1. Ba6P3O (Cmc21): r²SCAN+rVV10 resistivity times mean free path along worst axis 253 ×10⁻¹⁶ Ω m², spin polarisation of current 25 %
2. Na3Fe2Cl8 (C2/m): r²SCAN+U+rVV10 nearest neighbours (Fe–Cl) 2.25 Å, nearest neighbours (Na–Cl) 2.75 Å
3. SrPb2MnBr8 (P2/m): r²SCAN+U+rVV10 field gradient Vzz (Mn) 0.81 ×10²¹ V/m², field gradient's asymmetry (Mn) 0.34, quadrupole coupling size (Mn) 6.43 MHz, highest NQR line (Mn) 1.89 MHz
4. ordered LaSb0.25As0.5P0.25 (P2/m), 121Sb Mössbauer spectroscopy: r²SCAN+rVV10 isomer shift against InSb (Sb) 0.97 mm/s, quadrupole coupling (Sb) 0.33 mm/s, field gradient Vzz (Sb) -0.75 ×10²¹ V/m², field gradient's asymmetry (Sb) 0.69
5. ordered Hf0.75Zr0.25 (Pmm2): r2SCAN meta-GGA bulk modulus 107 GPa
6. La2MgWO6 (P-1): HSE06 hybrid DFT calculated least direct gap 1.75 eV
7. C12H12Br2CdN4O6 (Fdd2): r²SCAN+rVV10 nearest neighbours (C–H) 1.08 Å, nearest neighbours (O–N) 1.23 Å, nearest neighbours (C–C) 1.37 Å, nearest neighbours (Cd–O) 2.35 Å, nearest neighbours (H–Br) 2.67 Å
8. AgBi3O2(PO4)2 (P1): r2SCAN meta-GGA calculated least direct gap slope with log volume -2.26 eV, hydrostatic bulk modulus 56.7 GPa
9. CsKO (R3m): r²SCAN+rVV10 volume 26.9 Å³ per atom
10. MnTiV4O12 (C2): r²SCAN+U elastic constant (C44) 40.8 GPa, elastic constant (C55) 30.3 GPa, elastic constant (C66) 48.9 GPa, elastic constant (C15) -2.7 GPa, elastic constant (C25) -18.3 GPa, elastic constant (C35) -15.1 GPa
11. Cs3BiPu2Te6 (C2/m): r²SCAN+rVV10 electrons per atom (filled shells, Pu 5f) 5.3, band centre from the valence band top (filled shells, Pu 5f) -0.56 eV, electrons per atom (filled shells, Te 5s) 1.7, band centre from the valence band top (filled shells, Te 5s) -10.17 eV, electrons per atom (filled shells, Te 5p) 4.7, band centre from the valence band top (filled shells, Te 5p) -1.65 eV
12. TiNiRhIn (F-43m): r2SCAN meta-GGA states at the Fermi level 0.34 per eV per atom